Simulation summary

DD-RSH-CAM run on InAl3P4 (P-43m), interstitial Cl, an ordered alloy (remark: the guest may have taken a host atom's site) finished: nearest-neighbour distance dNN of Cl (neighbour: Al), charge +3 = 2.33 Å